PW6B95-D3(BJ) on a saddle from the learned potential OrbMol-v2 predicts that the gas-phase abstraction TaH3Cp2 + O → TaH2Cp2 + OH (remark: not checked against measurements; DFT didn't confirm this saddle; strong spin-orbit coupling is left out) has a triplet-path TS energy relative to the isolated reactants (electronic, no ZPE) of -80.1 kJ/mol.
RPBE ΔSCF on r2SCAN+rVV10 geometries predicts that a C atom (bonded to 4 C; one of 2 alike) of intact adsorbed 2,2,6,6-tetramethyl-3,5-heptanedione (enol) on clean Cu(111) surface (coverage 0.67 per nm²) (remark: not checked against measurements) has a core-level C 1s binding-energy shift (relative to C bonded to 4 C in gaseous Hthd, a mean over 2 such atoms, after adding the adsorbate-free surface's work function) of -0.68 eV.
HSE06 predicts that an N vacancy near the interface of Al2SiO5 on GaN(0001) (6.2 Å into the GaN from interface 2, the N face, (000-1), of GaN against Al2SiO5, at a site bonded to 4 Ga) (remark: one site in one model) has a net spin moment of the cell at charge -1 of 0.00 μ_B and a shortest distance between Ga atoms on opposite sides of the vacancy, charge state -1 of 2.61 Å.
binary-encounter-Bethe (BEB) theory on G0W0 levels//ωB97X-D3(BJ) gives gaseous AlCl(OiPr) (name: chloro(isopropoxo)aluminium) (remark: not checked against measurements) an electron-impact TICS at 70 eV of 16.8 Å², an electron-impact TICS at 100 eV of 16.2 Å², an electron-impact TICS at 200 eV of 12.7 Å², an electron-impact TICS at 500 eV of 7.38 Å² and an electron-impact TICS at 1000 eV of 4.45 Å².
LAK on r2SCAN geometries gives an O atom (bonded to 3 Ga at 1.84 to 1.86 Å) (the lower in coupling of 2 such) in amorphous gallium-zinc oxide (5:1 Ga:Zn) (defect-free, quenched sample 6) (remark: such values missed their lab check; a learned potential made the glass) an electric quadrupole coupling constant C_Q of the O-17 nucleus of 5.68 MHz.
r2SCAN predicts that an O atom (bonded to 3 Ga; 2.53 Å from the defect) at interstitial H (charge -1; as H on metal; nearest metals Zn at 1.6 Å, Ga at 1.8 Å, Ga at 2.4 Å, Ga at 2.8 Å and Ga at 2.9 Å) in a-InGaZnO (In:Ga:Zn = 1:4:1) (remark: such values missed their lab check; a learned potential made the glass; usually not the lowest form at this charge; includes a lasting rearrangement of the glass) has an electric quadrupole coupling constant C_Q of the O-17 nucleus of 6.29 MHz and an electric-field-gradient (EFG) asymmetry η of 0.22.
r2SCAN gives P on In's site in zinc-blende InP (space group F-43m) (charge +1, Td symmetry, local vibrational mode: the highest of 4, mostly of atoms other than the defect's P, 2-fold degenerate, in a phonon gap) (remark: its lab check passed, but had no case like this; the structure changed as it relaxed; the cell may be too small) a mode frequency (harmonic) of 285 cm^-1 and a harmonic vibrational frequency (64-site supercell, single k-point) of 282 cm^-1.
r2SCAN+rVV10 gives 11.2 HF nm⁻² on initially bare 4H-SiC(112̄0) (1.07 nm² cell) (remark: a rebuilt layer, which a real surface needn't reach; from a provisional projection) an average ICOHP of the intact Si–C back bonds before surface modification (lifted surface Si bonded to 2 added F) of -9.25 eV and an average ICOHP(Si–C) after modification over the back bonds that remain intact for a lifted surface Si bound to 2 added F of -7.59 eV.
HSE06 gives Si on Hf's site next to Si on Hf's site in HfSiO4 (space group I41/amd) (charge +2, spin 1, about C1 symmetry, nucleus: Si with 4 O at 1.60 to 1.71 Å, part of the defect, 7.06 Å from the atom with the most spin) (remark: the isotropic part lacks core polarization) a ²⁹Si Fermi contact term of 0.00 MHz and an axial component b of the ²⁹Si hyperfine tensor (A∥ = a + 2b) of -0.05 MHz.
PBEsol ΔSCF on r2SCAN geometries predicts that the hafnium-nitrogen pair (Hf_Zr–N_O) in monoclinic zirconium oxide (space group P2₁/c, No. 14) (charge -1, on the O site with 4 Zr at 2.15 to 2.27 Å, atom: Hf with 6 O at 2.07 to 2.27 Å and 1 N at 2.18 Å, part of the defect) (remark: such values missed their lab check, which had only other elements; the frozen core may make Hf's shifts 10 to 20% too large) has a ΔEB(Hf 4f) relative to Hf_Zr (q = 0) of -0.42 eV.
r2SCAN on PBEsol geometries predicts that randomly distributed Si_Fe substitutional defects in iron disilicide (space group P4/mmm, No. 123) (6.2 per 100 lattice sites, or 19% of the Fe sites, begun with parallel moments) (remark: a cell changed shape, which a film might not allow; this functional tends to overestimate metals' moments) has a density of states at the Fermi level of 0.25 states/(eV atom).
r2SCAN predicts that an O atom (bonded to 3 Ga; 3.18 Å from the defect) at an O vacancy (charge +2; the missing O was bonded to 1 Ga and 2 Zn; nearest metals Zn at 1.8 Å, Ga at 2.4 Å, Zn at 2.5 Å, Zn at 2.7 Å and Ga at 2.8 Å) in a-InGaZnO (In:Ga:Zn = 1:3:6) (remark: not checked against measurements; a learned potential made the glass; includes a lasting rearrangement of the glass; without the cell's charged background, about 0.2 eV higher per unit of positive charge; with the core hole its sign may differ) has an initial-state ΔBE(O 1s) vs. the O mean in the defect-free film of 0.61 eV and an initial-state O 1s core-level shift (CLS) from the same atom's binding energy in the pristine structure of 0.01 eV.
LAK on r2SCAN geometries predicts that an In atom (bonded to 5 O at 2.06 to 2.22 Å) in a-InGaZnO (In:Ga:Zn = 2:3:1) (defect-free, quenched sample 4) (remark: such values missed their lab check, which had only other elements; a learned potential made the glass; the sign means little, as η is near 1) has a ¹¹⁵In quadrupolar coupling constant C_Q of 133 MHz.
PBEsol on HSE06 geometries gives manganese replacing gallium in indium gallium zinc oxide (space group P2/m, No. 10) (Ga and Zn ordered in rows, charge -1, spin 5/2, about Cs symmetry, nucleus: Mn with 5 O at 2.06 to 2.27 Å, part of the defect and with the most spin) (remark: not checked against measurements; rough, as it's sensitive to the k-mesh; the sign means little, as η is near 1) a nuclear quadrupole coupling constant of ⁵⁵Mn of -7.96 MHz.
RPBE-D3//r2SCAN+rVV10 gives Ta(NtBu)(NEt2)3 adsorbed on bare In0.5Ga0.5As(110) (coverage 0.51 per nm², intact) (remark: the same calculation in r2SCAN+rVV10 missed its lab check; the alloy is an ordered stand-in) an adsorption energy, defined as E(adsorbate/surface) − E(surface) − E(free adsorbate) of -1.07 eV.
r2SCAN+rVV10 gives an antiparallel bilayer of GaSe-type AlTe in AbbA CbbC stacking (sites lettered from the bottom, anions in capitals) (remark: not checked against measurements) a relative stacking energy (reference: AbbA BaaB) of 2.90 meV per unit cell.
LDA on r2SCAN+rVV10 geometries predicts that V_O point defect at the 180° DW on (010) in o-HfO₂ (Pca2_1) (with the tetragonal pattern kept and the polar layers in register, at -1% biaxial strain across the polar axis, charge 0, defect at (0.25, 0.25, 0.25) of the non-polar parent's cell, 4-fold O site, one defect per 53 Å² of wall, wall moving with oxygen staying in its cation tetrahedron) (remark: not checked against measurements; may be far too low, as this method favours a form midway through the step) has an activation energy of the single wall step that crosses the defect, taken in the easier direction of 0.093 eV, an Eb (wall step through the defect, harder direction) of 0.191 eV and a domain-wall propagation barrier in the absence of the defect, at equal wall area of 0.128 eV.
ωB97M-V/SMD//B3LYP-D4 gives Zn–S bond cleavage in Zn(OH)(H₂O)₂-SH (a cluster model of ZnS) by H₃PO₄ in aqueous solution (3 further explicit waters, etchant at 1 mol/L, a path on which the metal first binds the new group) (remark: this method missed its lab check; includes the metal's uptake of water; the metal may hold too few waters) a relative electronic energy of the pre-reactive complex (separated reactants set to zero) of -123.2 kJ/mol, an electronic energy of the Zn–O bond-forming first transition state with respect to the separated reactants of -113.3 kJ/mol, an electronic energy change from separated reactants to the intermediate in which the metal has gained a ligand other than water and the bond is still intact of -136.0 kJ/mol, an electronic energy change from the isolated reactants to transition state 2 (Zn-S bond dissociation) of -76.5 kJ/mol and an electronic energy of the product complex relative to the isolated reactants of -85.0 kJ/mol.
harmonic transition-state theory on r2SCAN+rVV10//rev-vdW-DF2 gives the reaction Ru(C2H5)Cp(CO)2* → RuCp(CO)2* + C2H5* on Ru(10-15) precovered with 1.8 (Cp) per nm² (1.69 nm² cell) (remark: the same calculation in rev-vdW-DF2 missed its lab check on clean surfaces' barriers; the barrier may be far too high, as the path may not begin at the reactant's lowest pose; may be too fast, as any rise to the separated fragments isn't counted) a log10 of the forward rate coefficient in s⁻¹ at 200 °C of 2.5, a log10 of the forward rate coefficient in s⁻¹ at 300 °C of 4.3, a log10 of the forward rate coefficient in s⁻¹ at 400 °C of 5.6 and a common logarithm of the reaction probability per surface collision from the gas phase at 300 °C, layer blocking not included of 0.0.
PBEsol ΔSCF on r2SCAN+rVV10 geometries gives a C atom (bonded to H and 2 C, and to W of the surface; one of 3 alike) of intact adsorbed aniline on clean W(110) surface (coverage 0.88 per nm²) (remark: not checked against measurements) a core-level C 1s binding-energy shift (relative to C bonded to H and 2 C in gaseous aniline, a mean over 3 such atoms, after adding the adsorbate-free surface's work function) of -0.66 eV.
HSE06 ΔSCF on r2SCAN geometries predicts that the nearest metal to an H on metal at interstitial H (charge -1) in amorphous indium-zinc oxide (2:1 In:Zn) (remark: not checked against measurements; a learned potential made the glass; some sites aren't minima in HSE06; some sites include a lasting rearrangement of the glass; most sites probably have a lower form) has a 1σ scatter in ΔEB(In 3d) over 17 sites where the atom is In of 0.19 eV.
PBE0-D3(BJ) on r2SCAN+rVV10 geometries predicts that the reaction As-Se + H2 → As-H + H-Se of one molecule with one As-Se bond in As₂Se₃ (amorphous) (at one 2.46 Å bond picked as typical, with the attacked As bonded to 3 Se, and the leaving Se to 1 Se and 1 As at an angle of 108° to the bond) (remark: a learned potential made the glass) has a calculated zone-center band gap of the bare supercell before adding the molecule of 2.72 eV, a calculated Eg(Γ) of the cell in the reactant complex of 2.70 eV, a calculated Γ-point band gap of the cell at the transition state of 2.36 eV and a calculated zone-centre energy gap of the cell at the product geometry of 2.69 eV.
HSE06 on r2SCAN geometries predicts that an H atom (neighbours In at 1.79 Å (which has 4 O), Ga at 2.09 Å (4 O); nearest O at 2.38 and 2.52 Å) at interstitial H (charge -1; as H on metal; nearest metals In at 1.8 Å, Ga at 2.1 Å, In at 2.7 Å, In at 2.9 Å and In at 3.3 Å) in amorphous indium-gallium oxide (3:1 In:Ga) (remark: such values missed their lab check, which had only other elements; a learned potential made the glass; usually not the lowest form at this charge) has a ²H C_Q of 0.048 MHz and an electric-field-gradient (EFG) asymmetry η of 0.32.
HSE06 predicts that N on P's site next to a vacancy of Ga in zinc-blende GaP (space group F-43m) (in its lowest form at each charge) (remark: it may have changed its form; not checked against measurements) has a (-1/-2) transition level above the valence band maximum under -2% biaxial (001) in-plane strain, for the lowest-energy orientation of 0.622 eV.